Calculated properties

Ba2CoInO5 (P21) by r²SCAN+U => phonon contribution to the Helmholtz free energy (T = 50 K) 49 meV atom⁻¹, phonon contribution to the Helmholtz free energy (T = 100 K) 46 meV atom⁻¹, phonon contribution to the Helmholtz free energy (T = 200 K) 32 meV atom⁻¹, phonon contribution to the Helmholtz free energy (T = 298 K) 9 meV atom⁻¹, phonon contribution to the Helmholtz free energy (T = 600 K) -101 meV atom⁻¹, phonon contribution to the Helmholtz free energy (T = 1000 K) -303 meV atom⁻¹
delta-AuSn (P6_3/mmc) by DFT (r2SCAN) => phonon contribution to the Helmholtz free energy (T = 50 K) 14 meV atom⁻¹, phonon contribution to the Helmholtz free energy (T = 100 K) 5 meV atom⁻¹, phonon contribution to the Helmholtz free energy (T = 200 K) -29 meV atom⁻¹, phonon contribution to the Helmholtz free energy (T = 298 K) -75 meV atom⁻¹, phonon contribution to the Helmholtz free energy (T = 600 K) -260 meV atom⁻¹, phonon contribution to the Helmholtz free energy (T = 1000 K) -566 meV atom⁻¹